Relaxed structures from a DFT study of Zn on Hf's site near the interface of amorphous HfO2 on amorphous InGaZn4O7

They can include metastable forms and reference structures, such as a clean host or a free molecule. Learned potentials proposed many of the starting structures, and made any amorphous part.

A periodic cell (Ga11Hf39In11O157Zn45, charge +1, net moment 1 μB), relaxed in r2SCAN:
263
Lattice="11 0 0 0 11 0 0 0 26.5684" pbc="T T T"
O 4.399 8.531 0.11
O 10.941 7.063 0.572
O 2.926 6.424 0.662
In 1.429 2.504 0.788
O 9.7 9.44 0.908
O 6.734 8.917 0.961
Zn 0.101 10.767 1.021
Zn 7.335 7.074 1.143
O 1.872 9.945 1.232
O 6.151 5.526 1.325
Zn 5.925 1.728 1.435
Zn 2.855 8.332 1.431
O 1.263 4.446 1.458
O 5.158 10.945 1.487
In 7.977 10.443 1.622
O 10.82 1.548 1.986
Zn 4.407 6 1.991
Zn 3.294 0.038 2.059
Zn 10.15 7.886 2.204
O 7.779 1.404 2.281
O 2.592 1.831 2.412
O 5.343 3.214 2.486
Zn 5.502 9.114 2.553
O 8.846 4.101 2.686
Zn 6.874 4.328 2.719
Ga 9.269 2.341 2.761
O 8.401 7.24 2.795
O 4.183 7.783 2.874
Zn 1.445 5.16 3.199
O 3.434 5.386 3.6
O 7.005 9.946 3.599
Zn 0.958 1.83 3.669
In 3.701 3.184 3.698
O 0.093 6.492 3.653
O 10.245 9.162 3.908
O 3.94 10.589 3.941
In 8.995 5.706 4.129
Zn 5.731 0.221 4.393
O 1.69 3.499 4.413
O 9.941 1.871 4.494
O 2.156 8.367 4.535
Zn 8.199 8.742 4.533
O 7.023 4.897 4.613
Ga 3.555 7.012 4.634
Zn 10.15 10.936 4.704
Ga 0.383 7.941 4.774
O 5.015 2.08 4.994
O 1.243 0.308 5.065
Ga 2.711 10.04 5.13
Zn 6.351 3.376 5.516
O 8.238 7.202 5.683
O 5.005 7.398 5.713
Zn 1.018 4.698 5.879
O 10.011 4.971 5.857
O 8.858 10.361 6.043
Zn 9.541 3.073 6.088
Zn 6.482 6.167 6.1
O 2.357 6.111 6.176
O 5.955 10.857 6.392
Ga 1.153 1.384 6.608
O 0.079 7.95 6.584
Zn 4.654 1.364 6.749
O 7.749 2.425 6.681
Zn 5.278 8.968 6.832
Ga 7.672 0.51 6.865
O 0.446 3.034 6.917
O 5.306 4.517 6.885
O 3.247 9.512 6.853
O 2.829 1.16 7.343
In 9.426 6.597 7.335
Zn 3.682 5.379 7.45
Zn 10.183 9.6 7.361
Zn 1.964 7.73 7.541
O 0.026 0.372 7.672
O 7.56 5.598 7.991
Ga 2.655 10.516 8.422
O 5.177 2.087 8.504
In 6.515 3.749 8.475
O 6.231 8.395 8.457
O 7.736 0.303 8.67
Zn 0.602 3.924 8.712
O 10.629 5.591 8.729
O 3.443 6.955 8.73
O 9.365 8.442 8.736
O 1.408 9.198 8.818
O 2.558 4.227 8.914
Zn 3.296 2.453 9.199
Zn 5.804 0.539 9.443
Ga 0.199 0.973 9.419
In 6.716 6.576 9.647
O 4.188 10.318 9.555
Zn 4.54 8.369 9.693
O 2.027 0.887 9.77
O 10.651 2.646 9.836
In 7.733 9.42 9.829
O 5.31 5.014 10.073
In 10.911 9.027 10.31
Zn 8.324 1.44 10.389
O 7.324 3.192 10.433
In 3.233 5.653 10.414
O 10.075 10.98 10.433
Ga 10.274 5.977 10.467
O 8.428 6.172 10.884
O 6.914 0.125 10.972
O 0.583 7.163 10.976
O 6.264 8.157 11.006
O 3.981 2.268 11.105
In 3.337 0.134 11.405
Zn 5.539 3.499 11.434
O 3.776 7.471 11.508
O 9.06 8.9 11.497
Zn 8.412 4.335 11.648
O 10.448 4.597 11.722
Zn 10.732 2.646 11.806
O 1.653 9.932 11.881
Zn 2.039 8.049 12.103
O 2.373 4.845 12.195
O 9.056 1.698 12.306
Zn 2.633 2.869 12.37
Zn 9.259 10.639 12.403
Zn 8.216 7.502 12.518
Ga 5.158 8.172 12.649
O 4.798 10.08 12.589
Zn 6.417 0.12 12.813
O 1.004 1.901 13.091
Zn 0.482 5.583 13.079
O 5.138 4.209 13.247
O 3.636 0.977 13.478
Zn 1.15 10.9 13.546
O 8.16 4.23 13.581
O 6.552 7.29 13.559
O 6.503 1.851 13.747
O 1.325 7.264 13.705
O 9.552 6.677 13.787
O 7.723 10.148 13.786
Ga 8.277 2.39 13.869
Zn 3.46 5.072 13.85
Zn 6.461 5.342 14.027
O 10.418 10.118 13.967
Zn 10.597 8.204 14.318
O 4.145 8.317 14.315
O 2.959 3.118 14.375
Zn 4.064 10.308 14.634
O 10.953 4.358 14.676
Hf 4.848 2.342 14.77
O 9.383 1.641 15.147
Hf 1.073 2.775 15.09
O 2.132 10.092 15.054
Hf 9.228 5.334 15.3
Hf 2.502 7.806 15.323
Hf 8.869 10.428 15.359
O 3.002 5.864 15.532
Zn 6.886 7.866 15.588
O 7.266 5.945 15.721
O 4.821 0.675 15.957
O 8.809 8.456 15.951
O 5.131 3.769 16.091
O 0.593 8.197 16.092
O 8.231 3.779 16.225
O 0.773 1.27 16.3
O 7.587 0.498 16.51
O 1.96 3.494 16.795
O 5.943 9.001 16.861
O 10.208 10.239 17.009
Hf 1.363 10.333 16.993
O 9.859 5.987 17.106
O 2.985 8.731 17.098
Hf 8.822 2.109 17.175
O 5.178 6.253 17.153
Hf 3.476 4.829 17.312
Hf 6.624 4.702 17.391
Hf 10.223 7.929 17.534
Hf 5.905 10.97 17.592
O 10.289 3.406 18.095
Hf 4.565 7.902 18.067
O 2.187 0.601 18.285
Hf 1.071 2.242 18.343
O 7.31 2.788 18.299
O 10.193 0.926 18.373
O 4.946 4.168 18.584
O 2.946 6.308 18.563
O 0.614 9.137 18.615
O 7.718 5.796 18.777
O 8.809 8.523 18.916
O 4.792 9.816 18.907
O 7.46 0.141 18.989
O 5.142 1.429 19.203
O 2.345 3.762 19.234
Hf 9.606 5.046 19.208
O 0.191 6.636 19.286
Hf 9.267 10.479 19.592
O 5.613 7.365 19.816
Hf 4.193 3.145 20.117
Hf 7.192 1.921 20.248
Hf 1.791 5.571 20.203
Hf 7.658 7.536 20.271
O 0.647 1.92 20.433
O 8.641 3.563 20.39
Hf 1.111 8.738 20.459
Hf 4.393 10.889 20.52
O 2.437 10.223 20.663
O 8.955 1.063 20.801
O 10.938 4.569 20.771
O 8.941 6.266 21.023
O 2.619 7.453 20.959
O 10.849 10.257 21.02
O 5.918 3.311 21.13
O 3.38 1.572 21.196
O 3.567 4.891 21.269
O 8.34 9.417 21.262
O 6.183 0.433 21.414
Hf 10.046 2.66 21.517
Hf 4.707 7.25 21.668
Hf 1.586 0.704 21.807
O 4.751 9.333 21.843
O 10.962 7.827 22.043
O 6.732 7.867 22.154
O 1.368 5.729 22.408
O 5.816 5.772 22.626
Hf 10.189 5.812 22.561
O 7.878 2.441 22.744
Hf 6.636 9.918 22.653
O 10.836 1.071 22.929
O 1.734 3.026 22.878
Hf 9.979 9.716 22.875
Hf 6.529 3.94 22.983
O 1.438 9.615 23.031
O 10.32 3.822 23.203
Hf 2.916 4.487 23.188
O 3.658 7.204 23.409
Hf 1.623 7.575 23.392
O 8.331 10.735 23.546
O 4.629 3.353 23.612
O 8.285 5.312 23.596
O 8.92 8.078 23.734
O 2.413 0.807 23.77
Hf 7.118 6.994 24.098
O 5.75 0.517 24.221
Hf 0.527 2.366 24.466
O 0.012 6.647 24.509
O 6.13 8.819 24.492
Hf 7.773 1.334 24.627
Hf 4.053 1.715 24.77
O 10.714 9.66 24.84
Zn 9.134 3.99 24.9
O 2.491 5.563 24.867
O 7.117 3.398 25.045
O 9.528 2.045 25.143
Hf 1.813 10.312 25.06
O 5.62 6.013 25.243
O 2.15 8.298 25.237
O 2.446 2.819 25.509
Hf 3.921 7.052 25.487
O 0.03 4.01 25.728
Hf 9.857 8.022 25.668
O 3.683 10.94 25.767
O 8.159 6.997 25.934
O 0.807 0.853 26.02
Hf 5.581 10.081 26.065
O 7.312 0.268 26.31
O 5.184 2.549 26.341
Zn 5.921 4.372 26.311
Hf 1.087 5.614 26.386

A periodic cell (Ga11Hf39In11O157Zn45), relaxed in r2SCAN:
263
Lattice="11 0 0 0 11 0 0 0 26.5684" pbc="T T T"
O 4.413 8.539 0.144
O 10.951 7.083 0.563
O 2.93 6.454 0.694
In 1.446 2.503 0.813
O 9.72 9.456 0.891
O 6.758 8.915 0.967
Zn 0.139 10.762 1.039
Zn 7.346 7.063 1.123
O 6.168 5.506 1.31
Zn 5.915 1.737 1.438
O 1.884 9.941 1.36
O 1.277 4.451 1.479
Zn 2.872 8.336 1.466
O 5.176 10.932 1.503
In 7.996 10.454 1.617
O 10.845 1.552 2.002
Zn 4.436 6.006 1.989
Zn 3.321 0.042 2.104
Zn 10.158 7.901 2.191
O 7.803 1.412 2.274
O 2.619 1.837 2.435
O 5.393 3.2 2.553
Zn 5.528 9.121 2.562
O 8.874 4.105 2.695
Zn 6.906 4.336 2.715
Ga 9.289 2.342 2.766
O 8.417 7.237 2.772
O 4.222 7.782 2.903
Zn 1.479 5.179 3.21
O 3.468 5.388 3.596
O 0.117 6.515 3.646
O 7.034 9.961 3.607
Zn 0.978 1.835 3.683
In 3.724 3.192 3.718
O 10.254 9.181 3.912
O 3.982 10.589 3.973
In 9.008 5.728 4.123
Zn 5.77 0.234 4.413
O 1.708 3.506 4.415
O 9.959 1.873 4.5
O 7.045 4.905 4.619
Ga 3.574 7.018 4.643
O 2.183 8.395 4.57
Zn 8.226 8.788 4.573
Zn 10.17 10.946 4.736
Ga 0.405 7.964 4.763
O 5.029 2.067 5.017
O 1.271 0.324 5.09
Ga 2.745 10.064 5.161
Zn 6.373 3.369 5.507
O 8.245 7.224 5.677
O 5.021 7.416 5.74
Zn 1.002 4.706 5.859
O 10.006 4.988 5.85
Zn 9.542 3.085 6.083
O 2.353 6.107 6.098
Zn 6.489 6.167 6.096
O 8.884 10.36 6.08
O 5.995 10.855 6.421
Ga 1.163 1.406 6.624
O 0.089 7.964 6.575
O 7.768 2.424 6.668
Zn 4.669 1.358 6.768
Zn 5.304 8.989 6.843
Ga 7.706 0.525 6.902
O 0.438 3.05 6.897
O 5.295 4.512 6.85
O 3.293 9.585 6.891
In 9.419 6.619 7.34
O 2.834 1.218 7.385
Zn 3.652 5.351 7.379
Zn 10.228 9.607 7.426
Zn 1.917 7.744 7.501
O 0.022 0.402 7.678
O 7.525 5.648 7.968
O 5.209 2.095 8.496
In 6.473 3.803 8.486
Ga 2.654 10.584 8.47
O 3.373 6.946 8.588
O 6.174 8.449 8.579
O 7.764 0.333 8.714
Zn 0.571 3.92 8.698
O 10.642 5.607 8.701
O 9.375 8.429 8.746
O 1.406 9.245 8.781
O 2.535 4.222 8.859
Zn 3.293 2.462 9.215
Ga 0.179 0.986 9.432
Zn 5.801 0.551 9.469
Zn 4.402 8.4 9.506
O 4.172 10.368 9.624
In 6.744 6.613 9.671
O 1.998 0.897 9.822
O 10.57 2.649 9.792
In 7.855 9.459 9.883
O 5.288 5.081 10.03
In 3.146 5.709 10.32
Zn 8.248 1.51 10.423
O 7.314 3.267 10.438
Ga 10.341 6.039 10.448
In 0.118 9.053 10.433
O 10.083 10.93 10.424
O 8.497 6.18 10.845
O 0.787 7.116 10.868
O 6.885 0.108 11.006
O 4.039 2.294 11.051
O 3.874 7.58 11.216
O 6.59 8.098 11.186
Zn 5.527 3.568 11.414
In 3.392 0.142 11.535
O 9.246 8.841 11.538
Zn 8.46 4.388 11.657
O 10.495 4.636 11.684
Zn 10.759 2.683 11.755
O 1.713 9.885 11.933
O 2.462 4.901 12.141
Zn 2.231 8.006 12.217
O 9.07 1.739 12.278
Zn 9.338 10.68 12.344
Zn 2.733 2.909 12.39
Zn 8.132 7.579 12.501
Ga 5.156 8.044 12.587
O 4.798 9.86 12.846
Zn 6.351 0.067 12.859
O 1.054 2.001 12.967
Zn 0.638 5.444 13.035
O 5.189 4.214 13.254
O 3.696 1.124 13.427
O 8.186 4.239 13.585
O 1.205 7.2 13.644
O 6.535 7.284 13.627
O 7.832 10.165 13.627
Zn 1.202 10.988 13.672
O 6.524 1.83 13.778
Zn 3.571 5.326 13.829
O 9.37 6.752 13.843
O 3.872 7.347 13.847
Ga 8.285 2.399 13.859
O 10.463 10.114 13.886
Zn 6.507 5.327 14.057
Zn 10.581 8.209 14.135
O 2.952 3.39 14.386
O 10.943 4.379 14.644
Zn 4.076 10.547 14.619
Hf 4.807 2.429 14.685
O 2.37 9.758 14.896
Hf 1.169 2.81 15.028
O 9.396 1.674 15.168
Hf 9.248 5.343 15.32
Hf 2.415 7.671 15.307
Hf 8.875 10.5 15.28
O 1.145 0.915 15.557
Zn 6.796 7.84 15.632
O 2.789 5.765 15.732
O 7.255 5.947 15.755
O 4.803 0.792 15.994
O 0.534 8.088 15.99
O 8.613 8.568 15.957
O 5.067 3.793 16.128
O 8.216 3.81 16.244
O 7.559 0.5 16.464
O 10.33 10.22 16.667
O 5.771 9.028 16.757
Hf 1.38 10.285 16.817
O 1.854 3.313 16.878
O 9.821 6.098 17.135
O 5.135 6.26 17.148
O 2.863 8.636 17.124
Hf 8.753 2.115 17.195
Hf 3.394 4.731 17.35
Hf 6.573 4.713 17.404
Hf 10.049 8.108 17.357
Hf 5.875 10.99 17.563
O 1.956 0.665 18.099
O 10.255 3.513 18.096
Hf 4.475 7.862 18.08
O 10.147 1.042 18.321
O 7.246 2.809 18.307
Hf 0.935 2.288 18.529
O 4.926 4.173 18.638
O 2.977 6.264 18.634
O 0.343 9.293 18.585
O 7.687 5.817 18.797
O 7.479 0.187 18.944
O 8.718 8.602 18.871
O 4.766 9.814 18.871
O 5.105 1.42 19.205
Hf 9.582 5.123 19.228
O 2.325 3.762 19.298
O 0.293 6.747 19.454
Hf 9.33 10.533 19.549
O 5.596 7.397 19.817
Hf 7.179 1.914 20.236
Hf 4.189 3.142 20.16
Hf 1.813 5.589 20.262
Hf 7.641 7.599 20.266
O 8.625 3.587 20.376
Hf 1.024 8.674 20.353
O 0.624 1.926 20.525
O 2.389 10.208 20.532
Hf 4.36 10.858 20.502
O 8.955 1.071 20.795
O 10.91 4.586 20.796
O 8.958 6.341 21.003
O 2.608 7.502 20.984
O 10.856 10.254 21.02
O 3.347 1.535 21.197
O 5.914 3.279 21.165
O 3.613 4.935 21.299
O 8.35 9.448 21.258
O 6.17 0.424 21.388
Hf 9.988 2.685 21.572
Hf 4.703 7.254 21.666
Hf 1.582 0.623 21.824
O 4.708 9.345 21.866
O 10.958 7.89 22.068
O 6.713 7.909 22.154
O 1.377 5.768 22.427
O 5.858 5.785 22.619
Hf 10.202 5.849 22.553
O 7.938 2.458 22.718
Hf 6.603 9.959 22.675
Hf 9.93 9.761 22.849
O 10.835 1.066 22.94
O 1.759 3.124 22.928
Hf 6.571 3.959 22.992
O 1.551 9.676 23.005
O 10.329 3.846 23.234
Hf 2.965 4.556 23.227
O 3.656 7.126 23.408
Hf 1.64 7.638 23.359
O 8.321 5.371 23.547
O 4.66 3.391 23.648
O 8.303 10.77 23.55
O 8.895 8.127 23.743
O 2.374 0.888 23.787
Hf 7.12 7.008 24.092
O 5.758 0.529 24.217
Hf 0.56 2.378 24.466
O 0.03 6.683 24.496
O 6.096 8.82 24.504
Hf 7.784 1.377 24.658
Hf 4.081 1.775 24.841
O 10.752 9.652 24.785
Zn 9.156 4.012 24.917
O 2.516 5.555 24.937
O 7.189 3.451 25.01
Hf 1.833 10.348 25.026
O 9.562 2.022 25.143
O 5.625 6.023 25.249
O 2.198 8.334 25.206
O 2.433 2.833 25.546
Hf 3.925 7.066 25.504
Hf 9.874 8.04 25.644
O 0.026 4.021 25.753
O 3.689 10.938 25.752
O 8.177 7 25.924
O 0.83 0.841 26.046
Hf 5.58 10.093 26.068
O 7.317 0.274 26.312
Zn 5.918 4.329 26.281
O 5.133 2.528 26.378
Hf 1.089 5.612 26.408

A periodic cell (Ga11Hf39In11O157Zn45, charge -1, net moment 1 μB), relaxed in r2SCAN:
263
Lattice="11 0 0 0 11 0 0 0 26.5684" pbc="T T T"
O 4.396 8.551 0.159
O 10.947 7.088 0.559
O 2.924 6.459 0.697
In 1.459 2.5 0.806
O 6.766 8.928 0.944
O 9.721 9.466 0.878
Zn 0.154 10.758 1.043
Zn 7.344 7.07 1.112
O 6.169 5.514 1.314
Zn 5.91 1.742 1.421
O 1.278 4.448 1.475
Zn 2.861 8.335 1.475
O 1.859 9.928 1.484
O 5.164 10.934 1.513
In 7.995 10.47 1.592
O 10.855 1.556 2.004
Zn 4.437 6.015 1.981
Zn 3.321 0.041 2.129
Zn 10.166 7.914 2.177
O 7.813 1.415 2.283
O 2.626 1.844 2.438
Zn 5.532 9.125 2.533
O 5.416 3.189 2.574
O 8.888 4.11 2.687
Zn 6.916 4.338 2.703
Ga 9.3 2.345 2.76
O 8.425 7.251 2.776
O 4.234 7.783 2.913
Zn 1.493 5.175 3.204
O 3.476 5.389 3.597
O 0.129 6.511 3.643
O 7.038 9.961 3.595
Zn 0.988 1.834 3.68
In 3.739 3.19 3.714
O 10.262 9.18 3.906
O 3.991 10.599 3.996
In 9.022 5.726 4.113
Zn 5.785 0.231 4.41
O 1.721 3.503 4.419
O 9.964 1.877 4.499
Zn 8.226 8.748 4.505
O 7.062 4.904 4.618
Ga 3.589 7.019 4.639
O 2.194 8.391 4.588
Zn 10.164 10.946 4.723
Ga 0.414 7.964 4.754
O 5.037 2.058 5.027
O 1.274 0.321 5.092
Ga 2.749 10.064 5.169
Zn 6.375 3.368 5.486
O 8.256 7.226 5.667
O 10.015 4.986 5.845
O 5.027 7.409 5.758
Zn 1.01 4.702 5.856
Zn 9.544 3.086 6.076
O 2.358 6.101 6.099
Zn 6.504 6.162 6.09
O 8.896 10.377 6.082
O 6.008 10.848 6.43
Ga 1.166 1.403 6.623
O 0.098 7.962 6.567
O 7.769 2.432 6.676
Zn 4.677 1.349 6.772
O 5.299 4.5 6.845
Zn 5.321 8.989 6.844
Ga 7.716 0.529 6.904
O 0.438 3.044 6.898
O 3.308 9.586 6.899
In 9.425 6.618 7.329
O 2.839 1.219 7.388
Zn 3.662 5.345 7.37
Zn 10.229 9.604 7.409
Zn 1.922 7.739 7.49
O 0.042 0.388 7.684
O 7.528 5.647 7.959
O 5.217 2.087 8.501
In 6.487 3.793 8.47
Ga 2.658 10.585 8.471
O 3.377 6.938 8.581
O 6.186 8.445 8.609
O 7.775 0.339 8.719
Zn 0.568 3.911 8.698
O 10.633 5.593 8.694
O 9.376 8.42 8.72
O 1.427 9.233 8.784
O 2.534 4.214 8.857
Zn 3.299 2.457 9.213
Ga 0.182 0.974 9.437
Zn 5.811 0.545 9.477
Zn 4.388 8.399 9.483
O 4.18 10.366 9.622
In 6.755 6.604 9.672
O 2.002 0.892 9.825
O 10.566 2.635 9.79
In 7.888 9.461 9.871
O 5.292 5.081 10.022
In 3.143 5.704 10.313
Zn 8.243 1.511 10.434
O 7.317 3.267 10.43
Ga 10.341 6.038 10.441
In 0.15 9.044 10.443
O 10.091 10.904 10.421
O 8.497 6.167 10.839
O 0.808 7.096 10.838
O 6.896 0.089 11.014
O 4.047 2.286 11.047
O 3.901 7.575 11.201
O 6.626 8.091 11.221
Zn 5.53 3.567 11.401
In 3.409 0.137 11.536
O 9.254 8.806 11.507
Zn 8.465 4.385 11.66
O 10.502 4.634 11.676
Zn 10.758 2.68 11.755
O 1.736 9.873 11.92
O 2.475 4.887 12.131
Zn 2.261 8 12.211
O 9.068 1.739 12.277
Zn 9.342 10.668 12.342
Zn 2.736 2.894 12.388
Zn 8.125 7.615 12.52
Ga 5.151 8.037 12.593
Zn 6.385 0.042 12.883
O 4.814 9.852 12.854
O 1.054 2 12.959
Zn 0.654 5.43 13.027
O 5.197 4.197 13.242
O 3.701 1.106 13.423
O 8.192 4.234 13.582
O 1.228 7.189 13.604
O 6.542 7.261 13.616
O 7.859 10.112 13.634
Zn 1.208 10.984 13.68
O 6.54 1.811 13.795
Zn 3.581 5.309 13.826
O 9.348 6.778 13.827
O 3.884 7.329 13.836
O 10.48 10.096 13.84
Ga 8.3 2.396 13.872
Zn 6.513 5.293 14.065
Zn 10.615 8.198 14.132
O 2.955 3.374 14.378
O 10.939 4.397 14.64
Zn 4.069 10.531 14.625
Hf 4.811 2.414 14.686
O 2.362 9.73 14.894
Hf 1.167 2.815 15.032
O 9.421 1.671 15.171
Hf 9.251 5.362 15.341
Hf 2.403 7.649 15.317
Hf 8.921 10.482 15.289
O 1.192 0.921 15.543
O 2.821 5.745 15.71
O 7.244 5.944 15.743
Zn 6.801 7.834 15.67
O 4.808 0.781 15.991
O 0.522 7.885 15.967
O 8.594 8.568 15.985
O 5.074 3.786 16.113
O 8.225 3.818 16.235
O 7.592 0.478 16.475
O 10.431 10.133 16.556
O 5.755 9.028 16.758
Hf 1.422 10.31 16.842
O 1.842 3.324 16.873
O 2.852 8.633 17.124
Hf 8.764 2.121 17.205
O 9.775 6.108 17.158
O 5.137 6.262 17.154
Hf 10.071 8.131 17.349
Hf 3.386 4.727 17.352
Hf 6.57 4.707 17.409
Hf 5.888 10.99 17.568
O 1.956 0.707 18.106
O 10.253 3.544 18.079
Hf 4.47 7.86 18.086
O 10.129 1.046 18.314
O 7.242 2.805 18.303
Hf 0.898 2.307 18.54
O 4.915 4.163 18.626
O 2.969 6.264 18.62
O 0.369 9.314 18.572
O 7.66 5.809 18.796
O 8.739 8.62 18.881
O 4.757 9.823 18.863
O 7.462 0.189 18.964
O 5.098 1.425 19.205
Hf 9.565 5.135 19.216
O 2.313 3.773 19.294
O 0.293 6.769 19.446
Hf 9.329 10.571 19.553
O 5.591 7.413 19.819
Hf 4.179 3.146 20.162
Hf 7.171 1.922 20.257
Hf 1.799 5.596 20.26
Hf 7.638 7.632 20.273
O 8.617 3.586 20.37
Hf 1.015 8.679 20.352
O 0.603 1.937 20.529
O 2.379 10.22 20.519
Hf 4.348 10.867 20.496
O 8.936 1.063 20.829
O 10.896 4.602 20.788
O 8.95 6.361 20.984
O 2.604 7.507 20.964
O 10.849 10.261 21.018
O 3.334 1.544 21.189
O 5.899 3.299 21.163
O 3.594 4.936 21.296
O 8.335 9.455 21.267
O 6.147 0.437 21.399
Hf 9.964 2.69 21.577
Hf 4.69 7.263 21.67
Hf 1.571 0.63 21.819
O 4.693 9.357 21.86
O 10.942 7.901 22.071
O 6.697 7.923 22.16
O 1.366 5.781 22.423
Hf 10.183 5.85 22.541
O 5.819 5.799 22.634
O 7.905 2.47 22.71
Hf 6.573 9.975 22.693
Hf 9.894 9.783 22.839
O 10.825 1.062 22.939
O 1.736 3.133 22.917
Hf 6.562 3.977 23.005
O 1.573 9.676 22.987
O 10.305 3.855 23.233
Hf 2.946 4.552 23.224
O 3.637 7.168 23.41
Hf 1.617 7.644 23.366
O 8.298 5.4 23.511
O 4.643 3.394 23.648
O 8.276 10.787 23.556
O 2.364 0.902 23.775
O 8.868 8.154 23.752
Hf 7.105 7.014 24.091
O 5.731 0.525 24.224
Hf 0.535 2.387 24.462
O 0.009 6.684 24.494
O 6.065 8.824 24.513
Hf 7.779 1.414 24.654
O 10.748 9.655 24.76
Hf 4.069 1.786 24.852
Zn 9.145 4.043 24.935
O 2.501 5.578 24.928
O 7.181 3.481 25.01
Hf 1.821 10.359 24.992
O 9.557 2.006 25.136
O 2.171 8.347 25.219
O 5.606 6.04 25.259
O 2.402 2.854 25.529
Hf 3.914 7.089 25.501
Hf 9.864 8.046 25.632
O 0.003 4.035 25.756
O 3.66 10.941 25.76
O 8.182 6.986 25.917
O 0.836 0.833 26.053
Hf 5.561 10.109 26.071
O 7.283 0.318 26.318
Zn 5.896 4.329 26.28
O 5.078 2.538 26.388
Hf 1.081 5.614 26.403
